Compound & Space group & Method & ΔEf [eV per atom] \\
\hline
Na2LiPbBr5 & Cmc21 & r²SCAN+rVV10 & -1.48 \\
BaGa(PO4)2 & P-3 & r²SCAN & -2.46 \\
Cs2CdO2 & C2/m & r²SCAN+rVV10 & -1.27 \\
BaZrTe3 & Pnma & r²SCAN+rVV10 & -1.48 \\
V2Ni12P7 & P-6 & r²SCAN & -0.59 \\
Fe3NiSi & P213 & r²SCAN & -0.25 \\
CeU3Np2S6 & C2/m & r²SCAN & -1.96 \\
Pr5Zr3Ni16As12 & P-62m & r²SCAN & -0.88 \\
SrLa2Se3 & Immm & r²SCAN+rVV10 & -2.27 \\
PHSeS & P1 & r²SCAN+rVV10 & -0.09 \\
FeTe2O5 & Pna21 & r²SCAN+U & -1.27 \\
L13 Pt3Cu & - & r²SCAN & -0.14 \\